DFT results

an extra Ag atom in organosilicate glass (SiCOH) with one methyl group to three Si (charge -1, mean over cells' lowest sites) was studied in r²SCAN (remark: this method missed its lab check; the glass is a bond-switching model), where its distance from Ag to its nearest atom equals 1.82 Å.
Within GGA-PBEsol, Ag_W at a ⟨100⟩-type edge dislocation in W (space group #229) (b = ⟨100⟩, line direction ⟨011⟩, slip plane (011), defect spacing of 8.9 Å along the line) is found to have a distance from Ag to its nearest atom (at the core) of 2.64 Å, a Löwdin charge of Ag (at the core) of 0.52 e, a distance of its best site from the core's centre of 1.5 Å and an excess Voronoi volume of its best site in the clean core of 24.5 %.